We ran GGA-PBEsol on SrAlGeH (P3m1, no. 156) and found that its harmonic average of the effective mass of holes over crystal directions is 0.663 m0. We ran r²SCAN on Zn<sub>3</sub>CdGa<sub>2</sub>N<sub>2</sub>O<sub>4</sub> (P1, no. 1) (+1.5% uniaxial strain along [100], other dimensions held) and found that its harmonic average of the effective mass of holes over crystal directions is 0.480 m0, its strain-induced change in total energy is 2.244 meV/atom and its uniaxial stress σ (positive in tension) is 3.984 GPa. We ran GGA-PBEsol on InAl<sub>4</sub>As<sub>4</sub>Sb (I-4m2, no. 119) (+1.6% biaxial strain in the (001) plane) and found that its harmonic average of the effective mass of holes over crystal directions is 0.169 m0, its strain-induced change in total energy is 3.567 meV/atom and its average of the two in-plane principal stresses (tension taken as positive) is 1.408 GPa. We ran r²SCAN on ordered Cd<sub>0.8</sub>Zn<sub>0.2</sub>Se (I-4, no. 82) and found that its harmonic average of the effective mass of holes over crystal directions is 0.239 m0.